crystal & space group & case & functional & remark & E$_{form}$ [eV] \\
\hline
Cs$_2$Hg$_3$Se$_4$ & No. 12 & neutral native Cs interstitial, 36 atoms per supercell, pure elements as reference & HSE06 hybrid DFT & doubtful: it includes the strain energy of another functional's geometry & 1.16 \\
Pb7S3Se4 & Cm & neutral Pb interstitial, 42-atom cell, from the pure elements & PET-OMAD-S (machine-learned potential) & - & 2.20 \\
ordered Ga$_{0.5}$Al$_{0.5}$Sb & No. 115 & neutral Ga vacancy (site 2 of 2), 48 atoms per supercell, pure elements as reference & HSE06 hybrid DFT & doubtful: it includes the strain energy of another functional's geometry & 3.05 \\
GeSi$_2$ & No. 38 & neutral Si vacancy (site 4 of 4), Ge-rich environment, 36 atoms per supercell & DFT (PBEsol) & - & 2.99 \\
In$_2$Ga$_2$AlN$_5$ & No. 8 & neutral interstitial O atom, 30 atoms per supercell, pure elements as reference & MACE-MPA-0 (machine-learned potential) & - & 0.33 \\
Zr$_5$AlSb$_3$ & No. 193 & neutral Zr antisite on the Al site, 36 atoms per supercell, pure elements as reference & HSE06 hybrid DFT & doubtful: it includes the strain energy of another functional's geometry & 2.77 \\
ordered Zr$_{0.25}$Ti$_{0.75}$Fe & No. 123 & neutral Ti vacancy (site 3 of 3), 32 atoms per supercell, pure elements as reference & SevenNet-l3i5 (machine-learned potential) & - & 3.53 \\
ordered In$_{0.125}$Ga$_{0.875}$P & No. 38 & neutral In antisite on the Ga site (site 4 of 4), 32 atoms per supercell, pure elements as reference & rSCAN & doubtful: it includes the strain energy of another functional's geometry & 0.66 \\